{"compound": "a free-standing (-111) film of 6 cation layers cut from monoclinic (P21/c) ZrO2", "system": "bare, doped with 1 Ti for Zr per 44 Å² cell, dopants in the second cation layer", "method": "PBEsol on r²SCAN+rVV10 geometries", "remark": "the same calculation in r2SCAN+rVV10 missed its lab check", "E_seg (vs. middle of the film, negative = favorable) [eV per Ti]": 0.009}
{"compound": "isolated slab with 6 metal-atom layers built from bulk P21/c HfO2 in the (001) orientation", "system": "2×1 cell, bare, doped with 1 Ti for Hf per 53 Å² cell, dopants in the second cation layer", "method": "r²SCAN+rVV10", "remark": "this method missed its lab check", "E_seg (vs. middle of the film, negative = favorable) [eV per Ti]": -0.149}